crystal  space group  case  method  remark  result
GaPt5As  P4/mmm  -  PBEsol  -  lowest optical phonon at the zone centre (negative if imaginary) 66.30 cm⁻¹
C2N2S3  Pnma  -  MS-PBEl  doubtful: it includes the strain energy of another functional's geometry  formation energy 0.48 eV per atom
ZrCa2O4  I4/mmm  constrained to the Ca2MoO4 lattice  HSE06  -  calculated band gap 5.23 eV
SnGeO3  P-31m  -  rev-vdW-DF2  -  median energy of the optical transitions 4.686 eV
Nb4Cu3  I4/mmm  -  PBEsol  -  volume 15.0 Å³ per atom
C16H14IN3Se2  P1  -  r2SCAN+rVV10  -  volume 11.6 Å³ per atom
AgTl5  I4/mcm  -  r²SCAN  -  bulk modulus 33 GPa
GeSi7C2  R3m  (11-20) in-plane biaxial strain of -0.5%  SevenNet-0 (machine-learned potential)  -  volume 16.1 Å³ per atom
LaPd4Si  Cmmm  -  MACE-MPA-0 (machine-learned potential)  -  shear modulus (Hill average) 39.01 GPa; Young's modulus (Hill average) 106.1 GPa; Poisson's ratio (Hill average) 0.360; longitudinal speed of sound in a polycrystal 4.431 km/s; transverse speed of sound in a polycrystal 2.075 km/s; elastic Debye temperature 264.9 K
PdFeSe4  C2/m  up-up-down spin configuration  LDA  -  largest spin moment on one atom 1.211 μB
Nb3VO10  Pm  -  HSE06+D3(BJ)  -  calculated band gap 3.24 eV
PdTa4  I4/m  -  HSE06  -  volume 17.5 Å³ per atom
Ta2Li2SeS3  P3m1  -  MACE-MPA-0 (machine-learned potential)  -  lowest optical phonon at the zone centre (negative if imaginary) 36.32 cm⁻¹
Au2NiCo3Mn2N  Fmm2  (001) in-plane biaxial strain of -2.25%  PBEsol  -  net magnetic moment 1.08 μB per atom
Pd2Co3Ge3  P3m1  constrained to the Co3Pd2Ni3 lattice  HSE03  -  net magnetic moment 0.58 μB per atom
In2CaSb  P4/mmm  at p = 4.5 GPa  r²SCAN  -  density of states within about 0.2 eV of the Fermi level 0.407 states/eV per atom